crystal	space group	system	theory	remark	result
near-interfacial H_i defect in the Al2O3-on-4H-SiC(0001) structure	-	2.0 Å into the amorphous Al2O3 from interface 1, the Si face, (0001), of 4H-SiC against Al2O3, bonded to 1 O at charge +1, bonded to 2 Al at charge -1	DFT-HSE06	one site in one model; shallow levels aren't counted	stable charge with the Fermi level at the VBM of 4H-SiC 1 e; stable charge with the Fermi level at the CBM of 4H-SiC -1 e
the reaction SiCH3* → CH3* + Si* on Si-terminated C49-TiSi2(021) (axes a < c < b)	-	-	r²SCAN+rVV10//rev-vdW-DF2	not checked against measurements	reaction energy (each species adsorbed separately) -0.02 eV
otherwise H-saturated Si(001)(2×1)	-	reaction SiHCl3(g) → SiHCl2* + Cl* (dissociative adsorption; SiHCl2 goes to the Ge atom and Cl to the Si atom) at the two atoms of one dimer (bare Si and bare Ge), 2.36 nm² cell	r²SCAN+rVV10	not checked against measurements	adsorption energy before reaction (negative if bound) -0.39 eV; reaction energy (from the separated reactants to the product) -2.19 eV
CH3NCCH2 on the Al-terminated (100) surface of RuAl	-	-	detailed balance with unit sticking on optB88-vdW//rev-vdW-DF2	the same calculation in rev-vdW-DF2 missed its lab check on binding energies	log10 of the desorption rate constant in s⁻¹ (200 °C) -7.9; log10 of the desorption rate constant in s⁻¹ (300 °C) -3.3; log10 of the desorption rate constant in s⁻¹ (400 °C) 0.0
amorphous MoO3 with 4.1 OH per nm² (a model of molybdenum's native oxide)	-	reaction O-H* + Hf(NMe2)4 → O-Hf(NMe2)3* + HNMe2 (Hf(NMe2)4 = tetrakis(dimethylamido)hafnium) at a full inhibitor layer of aniline (bound by aniline + OH* → C6H6N* + H2O; 2.7 per nm²), less one molecule per cell,, 1.46 nm² cell, gas at 10 Pa	transition-state theory on HSE06-D3(BJ)//r²SCAN+rVV10	not checked against measurements; one patch of a glass that a learned potential made; with estimated vibrations	Arrhenius activation energy of desorption of the gaseous product (250 °C) 1.08 eV; log10 of the rate constant of desorption of the gaseous product in s⁻¹ (250 °C) 8.4
Si2 adsorbed on Si-terminated CoSi2(111)	-	-	rev-vdW-DF2	-	shortest bond from adsorbate Si to surface Si 2.30 Å; shortest bond from adsorbate Si to surface Co 2.43 Å; Si-Si bond length within the adsorbate 2.45 Å
Si	-	substitutional Fe impurity (Fe_Si), net spin 3 μB at charge +1 and 4 μB at charge 0	HISS	a lower electronic state was found; the spin is unsure; such values missed their lab check	emission width at 0 K (electron capture at charge +1) 0.11 eV
Ru (0001), bare	-	reaction [C2H5S]* + Hf(NMe2)4 → NMe2* + [C2H5S]Hf(NMe2)3 (Hf(NMe2)4 = tetrakis(dimethylamido)hafnium) at a full inhibitor layer of diethyl sulfide (bound by Et2S → C2H5S* + C2H5*; 2.5 per nm²), less one molecule per cell,, 1.57 nm² cell, gas at 10 Pa	transition-state theory on r²SCAN+rVV10	not checked against measurements; no saddle was found; the products lie above the transition state; with estimated vibrations	log10 of the net rate per site in s⁻¹, ignoring competing reactions (150 °C) -12.4; log10 of the net rate per site in s⁻¹, ignoring competing reactions (250 °C) -9.5; log10 of the net rate per site in s⁻¹, ignoring competing reactions (350 °C) -7.5
the gas-phase dissociative ionization e⁻ + Hf(NMe2)2(OH) → Hf(NMe2)(OH)⁺ + NMe2 + 2 e⁻	-	-	PBE0-D3(BJ)//ωB97X-D3(BJ)	not checked against measurements	thermochemical threshold energy at 0 K 9.66 eV
hexagonal MgRh6P4 (magnesium rhodium phosphide)	P-6m2	r2SCAN structure	DFT-r2SCAN	-	ballistic conductance per area (across the (0001) plane) 0.311 ×10¹⁵ S/m²; ballistic conductance per area (across the (10-10) plane) 0.306 ×10¹⁵ S/m²; ballistic conductance per area (across the (11-20) plane) 0.311 ×10¹⁵ S/m²; ballistic conductance per area (across the (10-11) plane) 0.319 ×10¹⁵ S/m²
amorphous InGaZnO4	-	Ga atom (bonded to 4 O; 3.72 Å from the defect) at interstitial H (charge -1; as H on metal; nearest metals Zn at 1.6 Å, Zn at 1.8 Å, In at 2.7 Å, In at 2.7 Å and Zn at 3.2 Å)	HSE06 on r²SCAN geometries	such values missed their lab check; a learned potential made the glass; usually not the lowest form at this charge; includes a lasting rearrangement of the glass	quadrupole coupling C_Q of ⁷¹Ga -17.5 MHz
WO2I adsorbed on Si-terminated tetragonal WSi2(112)	-	-	detailed balance with unit sticking on RPBE//rev-vdW-DF2	the same calculation in rev-vdW-DF2 missed its lab check on binding energies	log10 of the desorption rate constant in s⁻¹ (200 °C) -19.3; log10 of the desorption rate constant in s⁻¹ (300 °C) -12.6; log10 of the desorption rate constant in s⁻¹ (400 °C) -8.0
isolated neutral S–Mn diatomic system	-	lowest electronic state found, relative to the separate atoms	scalar-relativistic LDA	not checked against measurements	interaction energy (0.2 Å apart) 7666.7 eV; interaction energy (0.25 Å apart) 4881.1 eV; interaction energy (0.3 Å apart) 3193.3 eV; interaction energy (0.35 Å apart) 2169.3 eV; interaction energy (0.4 Å apart) 1521.4 eV; interaction energy (0.45 Å apart) 1093.2 eV
Ir(cyclo[CCHCHCHCH])(cod) adsorbed on Ir(111)	-	cod: 1,5-cyclooctadiene	optB88-vdW//rev-vdW-DF2	the same calculation in rev-vdW-DF2 missed its lab check	formation energy (against Ir(s), CH4(g) and H2(g)) 10.86 eV
L12 NbZn3	Pm-3m	-	DFT-r2SCAN	not checked against measurements	share of the Fermi surface area (open sheets) 67 %; share of the Fermi surface area (closed hole pockets) 20 %; share of the Fermi surface area (closed electron pockets) 14 %
bare NiAl(110)	-	C atom (in C2H6ClSi; bonded to 3 H and Si; one of 2 alike) of reacted SiMe2Cl2 (split into C2H6ClSi (on Al and Ni) and Cl (on Al and Ni)), coverage 1.08 per nm²	PBEsol ΔSCF on r²SCAN+rVV10 geometries	not checked against measurements; other products may be lower	core-level C 1s binding-energy shift (relative to C bonded to 3 H and Si in gaseous SiMe2Cl2, after adding the adsorbate-free surface's work function) -1.94 eV
orthorhombic WP	-	r2SCAN structure, axes b < a < c	HSE06 + Boltzmann transport with a constant mean free path	not checked against measurements	transverse orbital magnetoresistance Δρ/ρ (averaged over three axes, with field times mean free path at 100 T nm) 0.91 %; transverse orbital magnetoresistance Δρ/ρ (averaged over three axes, with field times mean free path at 1000 T nm) 28 %; longitudinal orbital magnetoresistance Δρ/ρ (averaged over three axes, with field times mean free path at 100 T nm) 0.47 %; longitudinal orbital magnetoresistance Δρ/ρ (averaged over three axes, with field times mean free path at 1000 T nm) 9.5 %
bare TiN(100)	-	reaction [CH3O]* + Ru(tmm)(CO)3 → [CH3O]Ru(tmm)(CO)2* + CO (Ru(tmm)(CO)3 = tricarbonyl(trimethylenemethane)ruthenium) at a full inhibitor layer of trimethoxy(propyl)silane (bound by Si(nPr)(OMe)3 → SiC5H13O2* + CH3O*; 1.7 per nm²), less one molecule per cell,, 1.78 nm² cell, gas at 10 Pa	transition-state theory on rev-vdW-DF2//r²SCAN+rVV10	not checked against measurements; a spectator ligand has slipped on or left its metal; from a constrained structure, not a true saddle; with estimated vibrations	Arrhenius activation energy of the reaction from the adsorbed state (250 °C) 1.88 eV; log10 of the rate constant of the reaction from the adsorbed state in s⁻¹ (250 °C) -5.0; log10 of the reverse rate constant in s⁻¹ (250 °C) 9.6; log10 of the reaction probability per collision (250 °C) -13.0
aqueous cleavage of the Si-O bond of SiH-O at a corner of the cage Si4O6, whose other corners bear H (a cluster model of hydrogen silsesquioxane) by acid hydrolysis with H3O⁺	-	3 further explicit waters, etchant at 1 mol/L, associative path	LC-ωPBE-D3(BJ)/SMD//B3LYP-D4	this method missed its lab check; probably too high, as the hydronium must stay beside the bond	Gibbs energy of the reactant complex relative to the separated reactants (25 °C) 37.1 kJ/mol; Gibbs energy of the first transition state relative to the separated reactants (Si-O forms, 25 °C) 65.4 kJ/mol; Gibbs energy of the intermediate relative to the separated reactants (adduct, 25 °C) 57.5 kJ/mol; Gibbs energy of the second transition state relative to the separated reactants (Si-O breaks and 2 H transfers, 25 °C) 60.0 kJ/mol; Gibbs energy of the product complex relative to the separated reactants (25 °C) -21.1 kJ/mol
zinc blende GaN doped with 8.33% Nd on the cation sites	-	stress-free, one quasi-random Ga44Nd4N48 cell	DFT (LDA)	not checked against measurements	lattice constant a 4.531 Å
adsorbate-free InAs(110)	-	reaction Sn (adatom) + In (top layer) → Sn (top layer) + In (adatom) (an adatom's exchange into the top layer), 1.57 nm² cell	transition-state theory on r²SCAN+rVV10	not checked against measurements	log10 of the rate constant of crossing the barrier in s⁻¹ (400 °C) 5.9; log10 of the rate constant of crossing the barrier in s⁻¹ (550 °C) 7.0; log10 of the rate constant of crossing the barrier in s⁻¹ (700 °C) 7.8
clean α-Al2O3(0001) slab	-	C atom (in C5H7O2; bonded to O and 2 C; one of 2 alike) of reacted acetylacetone (enol) (split into C5H7O2 (on Al) and H (on O)), coverage 0.73 per nm²	r²SCAN on r²SCAN+rVV10 geometries	other products may be lower; less sure, as electrons probably drifted into a level that the hole pulls down	Bader charge of C (with the core hole, counting its charge) -0.36 e; adsorbate's gain of Bader electrons with the core hole (which overstates the charge transfer) 0.24
orthorhombic Sc5Re2C7 (scandium rhenium carbide)	Cmmm	r2SCAN structure, axes c < a < b	LAK + Boltzmann transport with a constant mean free path	the same calculation in r2SCAN missed its lab check; a component's sign depends on the scattering that is assumed; so anisotropic that a polycrystal's value can lie far from the mean	ordinary weak-field Hall coefficient at 295 K (negative if electron-like) (field along a) 5.50 ×10⁻¹⁰ m³/C; ordinary weak-field Hall coefficient at 295 K (negative if electron-like) (field along b) -3.77 ×10⁻¹⁰ m³/C; ordinary weak-field Hall coefficient at 295 K (negative if electron-like) (field along c) 13.9 ×10⁻¹⁰ m³/C; ordinary weak-field Hall coefficient at 295 K (negative if electron-like) (averaged over directions) 5.20 ×10⁻¹⁰ m³/C
polar orthorhombic ZrO2 (space group 29) with a cation-site Te fraction of 3.12%	-	stress-free, one quasi-random Zr31TeO64 cell, single domain, axis 1 the long one and 3 along the polarization as counted from fluorite	DFT (LDA)	not checked against measurements	elastic constant C44 87 GPa; elastic constant C55 94 GPa; elastic constant C66 127 GPa